Computed values

Formula, System, Functional, Remark, Result
a Ga vacancy near the interface of Al2SiO5 on GaN(0001), "6.1 Å into the GaN from interface 1, the Ga face, (0001), of GaN against Al2SiO5, at a site bonded to 4 N, Fermi level at the VBM of GaN, against α-Ga", HSE, one site in one model; the defect moves or rebonds away from this site; a hybrid's energy for a metal is a doubtful reference; not checked against measurements, "formation energy, charge state +2 5.43 eV"
interstitial-type H defect near the interface of an orthorhombic Hf₀.₅Zr₀.₅O₂(100) layer on non-crystalline SiO₂, "6.2 Å into the orthorhombic Hf0.5Zr0.5O2 from interface 2, bonded to 1 O at charge +1, bonded to 1 Hf + 1 Zr at charge -1, Fermi level at the VBM of orthorhombic Hf0.5Zr0.5O2, against H2 molecules", HSE, "one site in one model; the H stays a proton, with its electrons on the stack's own atoms; not checked against measurements", "formation energy, charge state 0 2.52 eV"
near-interface Si_Ga in an a-SiO₂/a-InGaZnO₄ stack, "0.7 Å into the amorphous InGaZnO4 from interface 2, at a site bonded to 4 O, Fermi level at the VBM of amorphous InGaZnO4, against Si and α-Ga", HSE, one site in one model; a hybrid's energy for a metal is a doubtful reference; not checked against measurements, "formation energy, charge state +1 -4.45 eV"
interstitial Cl in amorphous In-Ga-Zn-O with an In:Ga:Zn atomic ratio of 2:2:1, "at a site where it rests at charge -1 as a chloride ion, with Cl bonded to In at 2.54 Å, Fermi level at the conduction band minimum, against ½Cl2", HISS, a learned potential made the glass; not checked against measurements; one site in one model; includes a lasting rearrangement of the glass, formation energy of the defect in the -1 charge state -1.87 eV
near-interface In_Hf in an a-HfO₂/a-InGaZn₄O₇ stack, "a-HfO₂, 2.6 Å from interface 1, 7-fold O-coordinated site, E_F = VBM of a-InGaZn₄O₇, μ referenced to tetragonal In and hcp Hf", HISS, one site in one model; includes a wider rearrangement of the stack; a hybrid's energy for a metal is a doubtful reference; not checked against measurements, "formation energy, charge state -1 9.84 eV"
a Si vacancy near the interface of SiO2 on relaxed Si0.5Ge0.5(001), "1.8 Å into the Si0.5Ge0.5 from interface 2, at a site bonded to 1 Ge + 1 O + 2 Si, Fermi level at the VBM of Si0.5Ge0.5, against Si", HISS, one site in one model; the defect moves or rebonds away from this site; includes a wider rearrangement of the stack; not checked against measurements, "formation energy, charge state +1 2.83 eV"
interstitial O near the interface of amorphous Al2O3 on amorphous InGaZnO4, "0.5 Å into the amorphous InGaZnO4 from interface 2, bonded to 1 O + 1 Zn at charge +2, bonded to 1 Al + 2 In + 1 Zn at charge -2, Fermi level at the VBM of amorphous InGaZnO4, against O2 molecules", HISS, one site in one model; includes a wider rearrangement of the stack; not converged with the cell's size; its depth differs with its charge; not checked against measurements, "formation energy, charge state -2 4.94 eV"
HCO(ads) on Cl-precovered Ir(111) with an Cl areal density of 7.8 × 10^14 cm⁻², slab cell with a surface area of 1.03 nm², r2SCAN+rVV10//rev-vdW-DF2, "the same calculation in rev-vdW-DF2 missed its lab check on clean surfaces; the layer rearranges into a higher form than its reference, and a lower one may exist; the search may have missed a lower arrangement of the layer", "E_form (ref. CH₄(g), H₂O(g), H₂(g)) 2.06 eV; coverage-induced change in adsorption energy from the clean surface (positive if weaker) 0.88 eV"
HCO adsorbed on CH₃-precovered Ru(0001) with 5.9 CH₃ per nm², slab cell with a surface area of 1.02 nm², r2SCAN+rVV10//rev-vdW-DF2, the same calculation in rev-vdW-DF2 missed its lab check on clean surfaces; an adsorbed state may be short-lived, "E_form (ref. CH₄(g), H₂O(g), H₂(g)) 1.39 eV; coverage-induced change in adsorption energy from the clean surface (positive if weaker) 0.16 eV"
near-interface carbon interstitial in Al₂O₃/4H-SiC(0001), "2.8 Å into the amorphous Al2O3 from interface 1, the Si face, (0001), of 4H-SiC against Al2O3, bonded to 1 Al + 2 O at charge +2, bonded to 2 Al + 1 H + 1 O at charge -2, Fermi level at the VBM of 4H-SiC, against graphite", r²SCAN, one site in one model; not checked against measurements, "formation energy, charge state +1 3.56 eV"
SiIOC(CH3)(CHC(CH3)(O)) adsorbed on Sc/Si-terminated ScSi(010) (axes c < a < b), -, RPBE//rev-vdW-DF2, "the same calculation in rev-vdW-DF2 missed its lab check; some starts fell apart, so it may be short-lived", "E_form relative to CH₄, H₂O, SiH₄, HI and H₂ gases 3.55 eV"
interstitial H near the interface of amorphous SiO2 on β-Ga2O3(-201), "1.5 Å into the amorphous SiO2 from interface 2, bonded to 1 O at charge +1, bonded to 1 Ga at charge -1, Fermi level at the VBM of β-Ga2O3, against H2 molecules", HISS, one site in one model; not checked against measurements, "formation energy, charge state +1 -4.18 eV; formation energy, charge state -1 4.70 eV"